{"compound": "Pb2Se3", "space_group": "R-3c, no. 167", "method": "rev-vdW-DF2", "density of states N(E) averaged over approximately EF ± 0.2 eV [states/eV per atom]": 0.956}
{"compound": "ZrPt6Ag", "space_group": "P4/mmm, no. 123", "system": "-2.4% isotropic strain within the (001) plane", "method": "r2SCAN", "density of states N(E) averaged over approximately EF ± 0.2 eV [states/eV per atom]": 0.768, "elastic strain energy [meV/atom]": 16.66, "mean in-plane stress (negative in compression) [GPa]": -7.566}
{"compound": "BaAgCu2", "space_group": "R-3m", "method": "PBEsol", "density of states N(E) averaged over approximately EF ± 0.2 eV [states/eV per atom]": 0.449, "average Fermi velocity [10⁵ m/s]": 5.180}
{"compound": "Li8Cu", "space_group": "I4/mmm", "system": "-1% biaxial strain in the (100) plane", "method": "BEEF-vdW", "density of states N(E) averaged over approximately EF ± 0.2 eV [states/eV per atom]": 0.457}
{"compound": "Sc3Ni2Cd", "space_group": "P4/mmm, no. 123", "method": "r2SCAN", "density of states N(E) averaged over approximately EF ± 0.2 eV [states/eV per atom]": 0.711, "VRH shear modulus G [GPa]": 36.07, "Young's modulus (Voigt–Reuss–Hill average) [GPa]": 95.93, "C13 [GPa]": 78.56, "C33 [GPa]": 111.5, "C44 [GPa]": 53.97}
{"compound": "In3BP4", "space_group": "R-3m, no. 166", "system": "at 6 GPa", "method": "PBEsol", "density of states N(E) averaged over approximately EF ± 0.2 eV [states/eV per atom]": 0.396}
{"compound": "Ti5In2", "space_group": "C2/m, no. 12", "method": "TM", "density of states N(E) averaged over approximately EF ± 0.2 eV [states/eV per atom]": 0.988}
{"compound": "V3Co", "space_group": "Pm-3n", "system": "-1% uniaxial strain along [001]", "method": "HSE06", "density of states N(E) averaged over approximately EF ± 0.2 eV [states/eV per atom]": 0.342, "elastic strain energy [meV/atom]": 1.556, "tension-positive uniaxial stress [GPa]": -4.180}
{"compound": "Cu6Pd2BiSb", "space_group": "P-6m2, no. 187", "method": "LDA", "remark": "doubtful", "density of states N(E) averaged over approximately EF ± 0.2 eV [states/eV per atom]": 0.347}
{"compound": "A15 Nb3Si", "system": "biaxially strained by -2.25% in the (001) plane, cell otherwise fixed", "method": "HSE06", "density of states N(E) averaged over approximately EF ± 0.2 eV [states/eV per atom]": 0.782}
{"compound": "Ti3MoGe2", "space_group": "P-3m1, no. 164", "method": "MS-PBEl", "density of states N(E) averaged over approximately EF ± 0.2 eV [states/eV per atom]": 0.677}
{"compound": "Ni2CuGa", "space_group": "P4/mmm, no. 123", "system": "lattice parameters set to Ni2CuSn values", "method": "WC", "density of states N(E) averaged over approximately EF ± 0.2 eV [states/eV per atom]": 0.405, "highest spin moment of any atom [μB]": 0.000}
{"compound": "Ga3AlNAs3", "space_group": "P3m1, no. 156", "method": "LDA", "density of states N(E) averaged over approximately EF ± 0.2 eV [states/eV per atom]": 0.078}
{"compound": "Nb2WTa5", "space_group": "Imm2", "method": "HSE06", "density of states N(E) averaged over approximately EF ± 0.2 eV [states/eV per atom]": 0.983}
{"compound": "FeCu2Ga", "space_group": "Fm-3m, no. 225", "system": "at 6 GPa", "method": "r2SCAN", "density of states N(E) averaged over approximately EF ± 0.2 eV [states/eV per atom]": 0.682, "average Fermi velocity [10⁵ m/s]": 4.173, "spin polarisation of the electronic states near the Fermi level [%]": -63.95, "C11 [GPa]": 149.7, "C12 [GPa]": 187.5, "C44 [GPa]": 15.04}
{"compound": "LaO2", "space_group": "I41/amd", "method": "PBEsol", "remark": "doubtful: a missing or small moment may come from starting with too little spin, or none", "density of states N(E) averaged over approximately EF ± 0.2 eV [states/eV per atom]": 1.421, "energy difference ΔE with respect to the C2/m phase [meV/atom]": 499.3}
{"compound": "PdCu4Ni2", "space_group": "P-1, no. 2", "method": "r2SCAN", "density of states N(E) averaged over approximately EF ± 0.2 eV [states/eV per atom]": 0.706}
{"compound": "Co3Ni", "space_group": "R-3m, no. 166", "system": "+3% isotropic strain within the (0001) plane", "method": "AM05", "density of states N(E) averaged over approximately EF ± 0.2 eV [states/eV per atom]": 1.185, "average Fermi velocity [10⁵ m/s]": 2.822, "spin polarisation of the electronic states near the Fermi level [%]": -72.87, "highest spin moment of any atom [μB]": 1.640, "elastic strain energy [meV/atom]": 30.04, "mean in-plane stress (negative in compression) [GPa]": 14.38}
{"compound": "Ti2Co3Al3", "space_group": "P4mm", "method": "r2SCAN", "density of states N(E) averaged over approximately EF ± 0.2 eV [states/eV per atom]": 0.560}
{"compound": "TiIr", "space_group": "P4/mmm", "system": "+1.8% shear strain between [001] and [100]", "method": "N12", "density of states N(E) averaged over approximately EF ± 0.2 eV [states/eV per atom]": 1.024, "average Fermi velocity [10⁵ m/s]": 4.133, "elastic strain energy [meV/atom]": 1.026, "shear stress τ [GPa]": 1.266}
{"compound": "Cu2ZnGaTe4", "space_group": "I-4, no. 82", "system": "uniaxial strain ∥ [100]: -0.5%", "method": "HSEsol", "density of states N(E) averaged over approximately EF ± 0.2 eV [states/eV per atom]": 0.377}
{"compound": "K2TiN2", "space_group": "P-3m1", "method": "PBEsol", "density of states N(E) averaged over approximately EF ± 0.2 eV [states/eV per atom]": 0.443}
{"compound": "Ti2Mo2Ru", "space_group": "I4/mmm, no. 139", "system": "uniaxial strain ∥ [100]: +2.4%, transverse dimensions constant", "method": "r2SCAN", "density of states N(E) averaged over approximately EF ± 0.2 eV [states/eV per atom]": 0.495, "elastic strain energy [meV/atom]": 10.17, "tension-positive uniaxial stress [GPa]": 9.465}
{"compound": "AgGaTe2", "space_group": "P3m1, no. 156", "method": "PBEsol", "density of states N(E) averaged over approximately EF ± 0.2 eV [states/eV per atom]": 0.399, "average Fermi velocity [10⁵ m/s]": 5.155}
{"compound": "Pt2NbGe2", "space_group": "I4/mmm, no. 139", "method": "HSE06", "density of states N(E) averaged over approximately EF ± 0.2 eV [states/eV per atom]": 0.688}
{"compound": "RhPt2Cu4Ni", "space_group": "I4/mmm, no. 139", "system": "-1.5% isotropic strain within the (001) plane", "method": "PBEsol", "density of states N(E) averaged over approximately EF ± 0.2 eV [states/eV per atom]": 1.349, "elastic strain energy [meV/atom]": 3.404, "mean in-plane stress (negative in compression) [GPa]": -2.833}
{"compound": "Co4PtAl5", "space_group": "P4/mmm, no. 123", "method": "LDA", "density of states N(E) averaged over approximately EF ± 0.2 eV [states/eV per atom]": 0.362}
{"compound": "Sc2V3Rh", "space_group": "R-3m, no. 166", "method": "PBEsol", "density of states N(E) averaged over approximately EF ± 0.2 eV [states/eV per atom]": 1.575, "VRH shear modulus G [GPa]": 26.29, "Young's modulus (Voigt–Reuss–Hill average) [GPa]": 74.40, "C11 [GPa]": 170.5, "C12 [GPa]": 127.9, "C13 [GPa]": 130.7}
{"compound": "Hf3VCo4", "space_group": "P4/mmm", "system": "-1% biaxial strain in the (001) plane", "method": "HISS", "density of states N(E) averaged over approximately EF ± 0.2 eV [states/eV per atom]": 0.232, "spin polarisation of the electronic states near the Fermi level [%]": 67.74, "highest spin moment of any atom [μB]": 1.691}
{"compound": "TiNbAs", "space_group": "P4/nmm, no. 129", "method": "r2SCAN", "density of states N(E) averaged over approximately EF ± 0.2 eV [states/eV per atom]": 0.611}
{"compound": "Rh4CuAl3", "space_group": "R-3m, no. 166", "method": "r2SCAN", "density of states N(E) averaged over approximately EF ± 0.2 eV [states/eV per atom]": 0.346}
{"compound": "NbSTe", "space_group": "Imma, no. 74", "method": "AM05", "density of states N(E) averaged over approximately EF ± 0.2 eV [states/eV per atom]": 0.491}